First-principles data

yttrium platinum silicide YPtSi [Pnma]
functional: r2SCAN
occupied Pt d-state mismatch relative to copper: 0.73 eV